Calculated properties

compound & case & functional & remark & shortest Al-Si distance from the solute [Å] & shortest Al-C distance from the solute [Å] & shortest Al-Co distance from the solute [Å] & Bader charge of the Al solute [e] & Voronoi volume of the Al solute [Å³] \\
\hline
Al substituting for Co at the coincidence interface of Si-terminated CoSi2(111) with Si-terminated 3C-SiC(111) & most stable site, one solute atom per 1.10 nm², matched at 9:13 surface cells, rotated by 13.9°, SiC strained by 1.5% and 1.5% & DFT-r2SCAN & an idealized interface, with no sites tried inside the SiC & 2.47 & 3.21 & 3.25 & 1.90 & 15.1 \\